[hybrid DFT (HSE06)] B-tantalum pentoxide, Ar_i, μi = μi(pure element) for every species (remark: a lower state may be missing; not checked against measurements): formation energy with the Fermi level at midgap = 5.10 eV, stable charge state q at midgap EF = 0.00 e, defect formation energy ΔHD,q (q = 0, EF = EV) = 5.10 eV
[hybrid DFT (HSE06)] alpha-gallium oxide (R-3c), Fe_Ga, μi = μi(pure element) for every species (remark: a hybrid suits this metal reservoir poorly; not checked against measurements): formation energy with the Fermi level at midgap = 0.62 eV, stable charge state q at midgap EF = 0.00 e, defect formation energy ΔHD,q (q = +2, EF = EV) = -1.16 eV, defect formation energy ΔHD,q (q = +1, EF = EV) = -0.34 eV, defect formation energy ΔHD,q (q = 0, EF = EV) = 0.62 eV, defect formation energy ΔHD,q (q = -1, EF = EV) = 4.49 eV
[r2SCAN with HSE06 band edges] Pb2ZrTiO6 (R3m), N on O's site, on the 9b site with 1 Zr + 1 Ti + 1 Pb neighbours at a mean 2.19 Å, with the pure elements as reservoirs (remark: not checked against measurements): formation energy with the Fermi level at midgap = 4.25 eV, stable charge state q at midgap EF = -1 e
[r2SCAN with HSE06 band edges] ordered Hf0.5Zr0.5O2 (P-1), Ta_i, ordered alloy, elemental reference states for all atomic chemical potentials (remark: a lower state may be missing; an unsure finite-size correction; not checked against measurements): formation energy with the Fermi level at midgap = 1.91 eV, stable charge state q at midgap EF = 4 e
[r2SCAN with HSE06 band edges] polar orthorhombic hafnium oxide (Pca21), Ni_i, at the chemical-potential limit giving the lowest formation energy, Δμ(Ni) = 0 eV (elemental reference) (remark: a lower state may be missing; not checked against measurements): formation energy with the Fermi level at midgap = 3.21 eV
[r2SCAN with HSE06 band edges] 3C-SiC (F-43m), Ir on C's site, with the pure elements as reservoirs (remark: not converged with the cell's size; not checked against measurements): formation energy with the Fermi level at midgap = 3.26 eV, stable charge state q at midgap EF = 1 e
[hybrid DFT (HSE06)] 2H-molybdenum disulfide (P63/mmc), Zr_Mo, μi = μi(pure element) for every species (remark: a hybrid suits this metal reservoir poorly; not checked against measurements): formation energy with the Fermi level at midgap = -1.17 eV, stable charge state q at midgap EF = -1 e, defect formation energy ΔHD,q (q = 0, EF = EV) = -0.67 eV, defect formation energy ΔHD,q (q = -1, EF = EV) = -0.45 eV, defect formation energy ΔHD,q (q = -2, EF = EV) = 0.28 eV
[rev-vdW-DF2 with HSE06 band edges] arsenic triselenide (C2/m), Al_As, at the 4i position with 6 Se nearest neighbours, average bond length 2.68 Å, with elemental reservoirs (remark: not checked against measurements): formation energy with the Fermi level at midgap = -1.86 eV, stable charge state q at midgap EF = 0.00 e